Calculated properties

## P on Si's site with added H near the interface of SiO2 on the polar faces of 4H-SiC, 5.8 Å into the 4H-SiC from interface 1, the Si face, (0001), of 4H-SiC against SiO2
HISS results
remark: one site in one model; shallow levels aren't counted; the passivant doesn't stay bonded at the defect
thermodynamically stable charge state with EF at the 4H-SiC valence band maximum: 2 e
q at EF = E_CBM (4H-SiC): 0.00 e